{"formula": "HgBe4Te4Se", "sg": "R3m", "xc": "DFT (r2SCAN)", "mass density [g/cc]": 5.75, "energy above the convex hull of competing phases [meV atom⁻¹]": 81, "atomisation energy per atom [eV/atom]": 3.15}
{"formula": "Ba4SrCo2N4", "sg": "P21/c", "xc": "DFT (r2SCAN)", "bulk modulus [GPa]": 44}
{"formula": "Ca2IrNbO6", "sg": "P2_1/c", "xc": "r2SCAN with independent particles and HSE06's gap", "polarization-dependent absorption edge shift [eV]": 0.02, "high-frequency dielectric constant ε∞ in the independent-particle approximation": 5.82, "maximum theoretical power conversion efficiency (PCE) of a solar absorber layer 30 nm thick [%]": 2.9, "α at λ = 589 nm [per μm]": 0.00}
{"formula": "Cs3BiTe3", "sg": "Cmce", "case": "NSP calculation", "xc": "r2SCAN+rVV10", "enthalpy of formation [eV/atom]": -0.9}
{"formula": "Be3Sn2P4Se", "sg": "P222", "xc": "DFT (r2SCAN)", "ion-clamped dielectric constant (r²SCAN)": 8.82}
{"formula": "GdCr2SbO6", "sg": "Pc", "xc": "DFT (r2SCAN)", "maximum local magnetic moment [μB]": 6.87, "volume magnetization μ0M [T]": 0.72, "E(lowest non-FM order) − E(FM) [meV per magnetic atom]": -33}
{"formula": "RaTiO3", "sg": "P4mm", "xc": "DFT (r2SCAN)", "remark": "without LO-TO splitting", "highest-frequency Γ mode without LO–TO splitting [cm^-1]": 635}
{"formula": "K3As6P", "sg": "P4_1", "xc": "r2SCAN+rVV10", "dn_avg/dP [10⁻³ per GPa]": 89.96, "maximum stress-optic constant C [per TPa]": 101.35, "max. AOFM for longitudinal acoustic waves [10⁻¹⁵ s³/kg]": 271.40, "largest Brillouin scattering figure of merit n⁷p²/ρv [10⁻⁹ m² s/kg]": 2475}
{"formula": "double perovskite Cs2AgGaBr6(311)", "xc": "r2SCAN+rVV10", "remark": "perhaps lowered by a distortion", "surface energy [J/m²]": 0.2}
{"formula": "CsNdCuTe3", "sg": "Cmc2_1", "xc": "optB86b-vdW", "enthalpy of formation [eV/atom]": -1.0}
{"formula": "Sr3Au2Al2O5", "sg": "I2_13", "case": "temperature: 300", "xc": "Boltzmann equation in r2SCAN", "average lattice thermal conductivity at 300 K from the Boltzmann transport equation with r2SCAN [W/m·K]": 0.79, "κ_lat along the lowest-conductivity axis (T = 300 K, BTE, r²SCAN) [W/m·K]": 0.79, "κL,max/κL,min at 300 K (r2SCAN, BTE)": 1.00, "mean relative phonon linewidth at 300 K (r2SCAN) [%]": 5.7, "off-diagonal fraction κOD/κL at 300 K (BTE, r2SCAN) [%]": 49.00}
{"formula": "MgAs2Cl2", "sg": "R-3m", "xc": "HSE06 with spin-orbit coupling where it matters, at 300 K", "electron density-of-states effective mass (HSE06) [m_0]": 2.62}